First-principles data

- monoclinic YSc₂AlN₄ in Cm, monoclinic: PBEsol (remark: doubtful: the gap is so narrow that the bands may be inverted) hole mass (harmonic mean over directions) 0.472 m_e
- rhombohedral CdCl₂ in R-3m, rhombohedral, applied [0001]–[1-100] shear of +4.5%: MACE-MPA-0+D3(BJ) (machine-learned potential) energy relative to the unstrained cell 0.666 meV/atom, shear stress 0.194 GPa
- arsenopyrite-type RuSbS: PBE (remark: doubtful) electron effective mass 0.63 m_e
- tetragonal K₂BrI in P4/mmm, tetragonal: BLYP volume 44.4 Å³/atom
- trigonal InGa₅P₃As₃ in P3m1, trigonal: PBE elastic constant C13 30.11 GPa, elastic constant C33 138.9 GPa, elastic constant C44 36.67 GPa
- tetragonal Nb₄VN₅ in I4/mmm, tetragonal: PBE density of states within about 0.2 eV of the Fermi level 0.547 states/eV per atom, spin polarisation near the Fermi level 17.12 %
- tetragonal CsInHf₂O₆ in P4/mmm, tetragonal, pressurized to 6 GPa: PBE lowest optical phonon at the zone centre (negative if imaginary) -170.8 cm⁻¹
- hexagonal close-packed Zn, pressurized to 5 GPa: r²SCAN change in volume -5.883 %
- hexagonal MoW₂N₃ in P-62c, hexagonal, -1% (11-20) biaxial strain: PET-MAD-S 1.6 (machine-learned potential) volume 10.0 Å³/atom
- monoclinic SbNiO₂F₂ in C2/c, monoclinic: PBE+U lattice constant a 11.60 Å, lattice constant b 5.014 Å, lattice constant c 5.614 Å, β of the conventional cell 96.10 °
- trigonal GeSi₃ in P3m1, trigonal, +2% (10-10) biaxial strain: Tersoff (force field) lowest optical phonon at the zone centre (negative if imaginary) 145.3 cm⁻¹
- monoclinic Ti₃VC₂N₂ in Cm, monoclinic, -1.2% (001) biaxial strain: PBEsol volume 9.2 Å³/atom
- InAl2As2Sb in Imm2, +1.6% uniaxial strain along [010]: PBEsol volume 26.5 Å³/atom
- cubic Ag₂CoSn in Fm-3m, cubic: SevenNet-0 (machine-learned potential) elastic constant C11 69.23 GPa, elastic constant C12 108.3 GPa, elastic constant C44 12.14 GPa
- rhombohedral SnSi₇C₈ in R3m, rhombohedral, +2% [11-20] uniaxial strain: PBE computed band gap 0.25 eV
- monoclinic Hf₃Si₃N₈ in C2, monoclinic, pressurized to 10 GPa: MACE-MPA-0+D3(BJ) (machine-learned potential) volume 10.9 Å³/atom
- tetragonal K₂Na₃I₅ in I4/mmm, tetragonal: PBE (remark: doubtful: it includes the strain energy of another functional's geometry) formation energy -1.43 eV/atom
- cubic Ba₂ZrPbO₆ in Fm-3m, cubic: r²SCAN lowest optical phonon at the zone centre (negative if imaginary) -78.75 cm⁻¹
- tetragonal Ti₂Ir₃Pt₃B₂ in P4mm, tetragonal: PBE volume 14.7 Å³/atom
- cubic Cr₃Si in Pm-3n, cubic, -2.4% (111) biaxial strain: LAK density of states within about 0.2 eV of the Fermi level 0.634 states/eV per atom, energy relative to the unstrained cell 23.09 meV/atom, mean in-plane stress, positive in tension -13.50 GPa
- Ga5InP6 in P3m1: PET-MAD-S 1.6 (machine-learned potential) elastic constant C44 39.99 GPa, Poisson's ratio (Hill average) 0.249, Vickers hardness (empirical estimate) 6.843 GPa, longitudinal speed of sound in a polycrystal 5.648 km/s, transverse speed of sound in a polycrystal 3.263 km/s, elastic Debye temperature 390.2 K
- monoclinic WMo₃S₆Se₂ in Pm, monoclinic: GW (G0W0@PBE) computed smallest direct gap 1.906 eV
- BeAl2CSi in P3m1, at 3 GPa: PW91 volume 14.4 Å³/atom
- CdZnSe2 in P3m1, +0.5% uniaxial strain along [0001]: PBEsol mean transverse strain -0.156 %